First-principles data

Compound & Symmetry & System & Functional & Remark & γ$_{surf}$ [J/m2] \\
\hline
Mg$_{2}$YAu$_{2}$ intermetallic & I4/mmm, no. 139 & (100) surface, film 8.1 angstroms in thickness & DFT-r2SCAN & - & 1.00 \\
V4C3 & R-3m & (11-20) surface, 5.8 Å film & DFT (LDA) & doubtful: it includes the strain energy of another functional's geometry & 3.85 \\
La2PdO2 & I4/mmm & (100) surface, 5.9 Å film & DFT-PBEsol & - & 1.01 \\
(100)-oriented FrLiPo surface & P4/nmm, no. 129 & film 7.7 angstroms in thickness & r2SCAN+SOC & doubtful: it includes the strain energy of another functional's geometry & 0.25 \\